Simulation summary

Crystal & Space group & Theory & E$_f$ [eV atom⁻¹] & experiment \\
\hline
Cu3SbS4 & P-43m & DFT-PBEsol & -0.3 & Cu3SbS4 (I-42m): formation enthalpy = -200 kJ/mol, or -0.259 eV/atom (298 K, EMF) \\
As4 Ge3 & Fd$\bar{3}$m & PET-OMat-S (machine-learned potential) & 0.2 & - \\
Hf1 Pd2 Sr1 & P4/mmm & optB86b-vdW & -0.6 & - \\
NaGeP & P63mc & PET-OMAD-S (machine-learned potential) & -0.3 & - \\